| compound | space group | case | functional | theoretical E<sub>g</sub> [eV] |
|---|---|---|---|---|
| ordered KSbTe<sub>0.5</sub>Se<sub>1.5</sub> | P1, no. 1 | lattice fixed to that of Rb<sub>2</sub>Sb<sub>2</sub>TeSe<sub>3</sub> | HSE06 | 2.0 |